1. monoclinic TlBO<sub>2</sub> [P2<sub>1</sub>, No. 4]: DFT-r2SCAN ε<sub>∞</sub> 3.80